Computed values

tetragonal AlLi2BS4 in I-4
functional: r2SCANh
formation energy: -1.20 eV/atom

CaIn3 in Pm-3m
functional: r²SCAN
formation energy: -0.41 eV/atom

BaSiTeO6 in P312
functional: r²SCAN
formation energy: -2.29 eV/atom

tetragonal In5Li2 in P4/mmm
functional: r²SCAN
formation energy: -0.19 eV/atom

monoclinic trisulfur dichloride in C2
functional: r2SCAN+rVV10
formation energy: -0.16 eV/atom

tetragonal CuGeP2 in P-4m2
functional: r2SCAN+rVV10
formation energy: -0.10 eV/atom

Zr2PCl2 in P63/mmc
functional: r2SCAN+rVV10
formation energy: -1.75 eV/atom

monoclinic NbTiYO6 in P21/m
functional: r²SCAN
formation energy: -3.40 eV/atom

BaCrSe2 in Pmmn
functional: r²SCAN
formation energy: -1.52 eV/atom

rhombohedral Bi2BaRb4 in R3m
functional: r²SCAN
formation energy: -0.61 eV/atom

P4S in Amm2
functional: r²SCAN
formation energy: -0.09 eV/atom

SrMgSn2O6 in R3
functional: HSE06
formation energy: -2.18 eV/atom

orthorhombic BeOHF in Pmn21
functional: HSE06
formation energy: -2.34 eV/atom

cubic copper(II) sulfide in F-43m
functional: PBEsol
formation energy: -0.22 eV/atom
lab value: CuS (hexagonal, P63/mmc): formation enthalpy -53 kJ/mol

tetragonal Ba2Si2TeO8 in P4bm
functional: r²SCAN
formation energy: -2.72 eV/atom

tetragonal NbCa3KN4 in I41/a
functional: r2SCANh
formation energy: -1.14 eV/atom

ZnGeP2S6 in R3
functional: r2SCAN+D4
formation energy: -0.33 eV/atom

trigonal Li5S2Cl in P3m1
functional: r²SCAN
formation energy: -1.62 eV/atom

LuBi2AuO4 in P4/mmm
functional: r²SCAN
formation energy: -1.82 eV/atom

tetragonal RuLu4Te2 in I4/mcm
functional: r2SCAN+rVV10
formation energy: -0.97 eV/atom

hexagonal Cd5PtTh3 in P-62m
functional: PBEsol
formation energy: -0.35 eV/atom

tetragonal SrNa2SbH in P42/mmc
functional: r2SCAN+rVV10
formation energy: -0.70 eV/atom

orthorhombic CuLi2SiP in Amm2
functional: PBE
formation energy: -0.15 eV/atom

triclinic Sn2InF5 in P-1
functional: r²SCAN
formation energy: -2.24 eV/atom